r²SCAN+rVV10 gives RbAlSe2 [Fddd, no. 70] a me* (DOS) of 0.29 mₑ, a conduction-band effective DOS at room temperature of 3.8e+18 cm⁻³, an energy difference between the first and second conduction bands of 0.74 eV, a hole eff. mass of 1.4 mₑ, a mh* (DOS) of 1.7 mₑ and an effective density of states at the valence band edge at room temperature of 5.6e+19 cm⁻³. r2SCAN meta-GGA predicts that BaCaV2O7 [Pnma, no. 62] has a me* (DOS) of 6.4 mₑ, a conduction-band effective DOS at room temperature of 4.1e+20 cm⁻³, an energy difference between the first and second conduction bands of 0.00 eV, a hole eff. mass of 4.5 mₑ, a mh* (DOS) of 5.8 mₑ and an effective density of states at the valence band edge at room temperature of 3.5e+20 cm⁻³. r²SCAN+rVV10 predicts that (ClO2)SbF6 [P2/c, no. 13] has a me* (DOS) of 7.5 mₑ, a conduction-band effective DOS at room temperature of 5.1e+20 cm⁻³, an energy difference between the first and second conduction bands of 0.00 eV, a hole eff. mass of 15 mₑ, a mh* (DOS) of 19 mₑ and an effective density of states at the valence band edge at room temperature of 2e+21 cm⁻³. r2SCAN meta-GGA gives Nd3EuO4Cl4 [Pmm2, no. 25] a me* (DOS) of 6.5 mₑ, a conduction-band effective DOS at room temperature of 4.1e+20 cm⁻³, a spacing of the two lowest conduction bands in the spin channel of the CBM of 4.52 eV, a separation between the spin-up and spin-down conduction band minima of 3.81 eV, a hole eff. mass of 8.1 mₑ and a mh* (DOS) of 4.4 mₑ. r2SCAN meta-GGA predicts that smithite (AgAsS2) has a me* (DOS) of 3.1 mₑ, a conduction-band effective DOS at room temperature of 1.4e+20 cm⁻³, an energy difference between the first and second conduction bands of 0.00 eV, a hole eff. mass of 2.3 mₑ, a mh* (DOS) of 2.8 mₑ and an effective density of states at the valence band edge at room temperature of 1.2e+20 cm⁻³. r2SCAN meta-GGA predicts that K2Pt(CO3)2 [C2/m, no. 12] has a me* (DOS) of 3.9 mₑ, a conduction-band effective DOS at room temperature of 1.9e+20 cm⁻³, an energy difference between the first and second conduction bands of 2.95 eV, a hole eff. mass of 3.4 mₑ, a mh* (DOS) of 11 mₑ and an effective density of states at the valence band edge at room temperature of 9.6e+20 cm⁻³. r2SCAN meta-GGA gives SrAg2GeF8 [P2/m] a me* (DOS) of 0.55 mₑ, a conduction-band effective DOS at room temperature of 1e+19 cm⁻³, an energy difference between the first and second conduction bands of 2.94 eV, a hole eff. mass of 13 mₑ, a mh* (DOS) of 13 mₑ and an effective density of states at the valence band edge at room temperature of 1.2e+21 cm⁻³. r²SCAN+U predicts that CaUSi2O7 [C2] has a me* (DOS) of 7.7 mₑ, a conduction-band effective DOS at room temperature of 5.4e+20 cm⁻³, a spacing of the two lowest conduction bands in the spin channel of the CBM of 0.04 eV, a separation between the spin-up and spin-down conduction band minima of 0.72 eV, a hole eff. mass of 45 mₑ and a mh* (DOS) of 15 mₑ. r²SCAN+rVV10 predicts that Cs3AlTe3 [P2_1/c, no. 14] has a me* (DOS) of 1.2 mₑ, a conduction-band effective DOS at room temperature of 3.2e+19 cm⁻³, an energy difference between the first and second conduction bands of 0.09 eV, a hole eff. mass of 6.4 mₑ, a mh* (DOS) of 8.7 mₑ and an effective density of states at the valence band edge at room temperature of 6.4e+20 cm⁻³. r2SCAN meta-GGA predicts that Cu2CdO4 [I4_1/amd, no. 141] has a me* (DOS) of 5.5 mₑ, a conduction-band effective DOS at room temperature of 3.2e+20 cm⁻³, an energy difference between the first and second conduction bands of 0.00 eV, a hole eff. mass of 3.5 mₑ, a mh* (DOS) of 6.5 mₑ and an effective density of states at the valence band edge at room temperature of 4.1e+20 cm⁻³. r2SCAN meta-GGA predicts that PmSnSbO6 [P-31c, no. 163] has a me* (DOS) of 0.40 mₑ, a conduction-band effective DOS at room temperature of 6.2e+18 cm⁻³, an energy difference between the first and second conduction bands of 1.14 eV, a hole eff. mass of 5.7 mₑ, a mh* (DOS) of 13 mₑ and an effective density of states at the valence band edge at room temperature of 1.2e+21 cm⁻³. r2SCAN meta-GGA gives NaMoSbO5 [P2_1/c, no. 14] a me* (DOS) of 7.7 mₑ, a conduction-band effective DOS at room temperature of 5.4e+20 cm⁻³, an energy difference between the first and second conduction bands of 0.00 eV, a hole eff. mass of 6.7 mₑ, a mh* (DOS) of 7.1 mₑ and an effective density of states at the valence band edge at room temperature of 4.7e+20 cm⁻³. r2SCAN meta-GGA gives Ca2Tc3O8 [C2/m, no. 12] a me* (DOS) of 11 mₑ, a conduction-band effective DOS at room temperature of 9.6e+20 cm⁻³, a spacing of the two lowest conduction bands in the spin channel of the CBM of 0.00 eV, a hole eff. mass of 13 mₑ, a mh* (DOS) of 12 mₑ and an effective density of states at the valence band edge at room temperature of 1.1e+21 cm⁻³. r2SCAN meta-GGA predicts that Ba3Ga3N5 [P-1, no. 2] has a me* (DOS) of 0.25 mₑ, a conduction-band effective DOS at room temperature of 3.2e+18 cm⁻³, an energy difference between the first and second conduction bands of 0.95 eV, a hole eff. mass of 1.8 mₑ, a mh* (DOS) of 2.5 mₑ and an effective density of states at the valence band edge at room temperature of 1e+20 cm⁻³. r²SCAN+rVV10 gives C16H14O10 [P-1] a me* (DOS) of 2.8 mₑ, a conduction-band effective DOS at room temperature of 1.2e+20 cm⁻³, an energy difference between the first and second conduction bands of 0.68 eV, a hole eff. mass of 5.2 mₑ, a mh* (DOS) of 4.8 mₑ and an effective density of states at the valence band edge at room temperature of 2.6e+20 cm⁻³. r²SCAN+rVV10 gives K2Tl2CdCl6 [C2/m, no. 12] a me* (DOS) of 0.61 mₑ, a conduction-band effective DOS at room temperature of 1.2e+19 cm⁻³, an energy difference between the first and second conduction bands of 0.47 eV, a hole eff. mass of 1.3 mₑ, a mh* (DOS) of 2.4 mₑ and an effective density of states at the valence band edge at room temperature of 9.4e+19 cm⁻³. r2SCAN meta-GGA gives NaHgRhF6 [P-31c, no. 163] a me* (DOS) of 2.4 mₑ, a conduction-band effective DOS at room temperature of 9.1e+19 cm⁻³, an energy difference between the first and second conduction bands of 0.74 eV, a hole eff. mass of 21 mₑ, a mh* (DOS) of 35 mₑ and an effective density of states at the valence band edge at room temperature of 5.3e+21 cm⁻³. r2SCAN meta-GGA gives Pb2UO2(TeO3)3 [P2_1/c, no. 14] a me* (DOS) of 35 mₑ, a conduction-band effective DOS at room temperature of 5.2e+21 cm⁻³, an energy difference between the first and second conduction bands of 0.00 eV, a hole eff. mass of 8.1 mₑ, a mh* (DOS) of 9.5 mₑ and an effective density of states at the valence band edge at room temperature of 7.4e+20 cm⁻³. r²SCAN+rVV10 gives Na2SnSiS4 [Pmn2_1, no. 31] a me* (DOS) of 0.58 mₑ, a conduction-band effective DOS at room temperature of 1.1e+19 cm⁻³, an energy difference between the first and second conduction bands of 0.77 eV, a hole eff. mass of 0.58 mₑ, a mh* (DOS) of 3.1 mₑ and an effective density of states at the valence band edge at room temperature of 1.4e+20 cm⁻³. r2SCAN meta-GGA predicts that NaBeVS3 [Cmcm, no. 63] has a me* (DOS) of 2.7 mₑ, a conduction-band effective DOS at room temperature of 1.1e+20 cm⁻³, a spacing of the two lowest conduction bands in the spin channel of the CBM of 0.83 eV, a hole eff. mass of 1.8 mₑ, a mh* (DOS) of 4.5 mₑ and an effective density of states at the valence band edge at room temperature of 2.4e+20 cm⁻³. r²SCAN+rVV10 gives C8H12O3 [P-1] a me* (DOS) of 18 mₑ, a conduction-band effective DOS at room temperature of 2e+21 cm⁻³, an energy difference between the first and second conduction bands of 0.00 eV, a hole eff. mass of 10 mₑ, a mh* (DOS) of 9.6 mₑ and an effective density of states at the valence band edge at room temperature of 7.4e+20 cm⁻³. r²SCAN+U predicts that BaYCo4O7 (Y-114) [Cc, no. 9] has a me* (DOS) of 9.2 mₑ, a conduction-band effective DOS at room temperature of 7e+20 cm⁻³, a spacing of the two lowest conduction bands in the spin channel of the CBM of 0.00 eV, a separation between the spin-up and spin-down conduction band minima of 1.90 eV, a hole eff. mass of 4.7 mₑ and a mh* (DOS) of 5.2 mₑ. r2SCAN meta-GGA predicts that Rb3Y(AsO4)2 [P-3m1, no. 164] has a me* (DOS) of 0.45 mₑ, a conduction-band effective DOS at room temperature of 7.7e+18 cm⁻³, an energy difference between the first and second conduction bands of 1.26 eV, a hole eff. mass of 7.9 mₑ, a mh* (DOS) of 9.1 mₑ and an effective density of states at the valence band edge at room temperature of 6.9e+20 cm⁻³. r2SCAN meta-GGA predicts that SrFeOS [P21/m] has a me* (DOS) of 1.4 mₑ, a conduction-band effective DOS at room temperature of 4.2e+19 cm⁻³, a spacing of the two lowest conduction bands in the spin channel of the CBM of 0.15 eV, a hole eff. mass of 8.0 mₑ, a mh* (DOS) of 16 mₑ and an effective density of states at the valence band edge at room temperature of 1.7e+21 cm⁻³.